Computed values

* CaNiZnSi<sub>2</sub> (No. 119), (001) facet, a half layer of Ca termination above Si: DFT (r2SCAN) tensile surface stress averaged over directions 0.0 N/m